First-principles data

α-cristobalite SiO₂(101) with a single-silanol surface concentration of 4.9 × 10¹⁴ cm⁻², reaction O-H* + Si2Cl6 → O-SiCl3* + SiHCl3 (first ligand exchange; SiCl3 = trichlorosilyl), 1.63 nm² surface cell by HSE06-D3(BJ)//r²SCAN+rVV10 (remark: r2SCAN+rVV10 missed its lab check on barriers; a higher saddle may lie on the way) => transition-state energy above the adsorbed reactants 1.51 eV, relative energy of the TS (separated reactants = 0) 0.82 eV, transition-state energy relative to the adsorbed products 2.55 eV, overall activation energy (maximum energy increase from any state to any later state, including desorption) 1.51 eV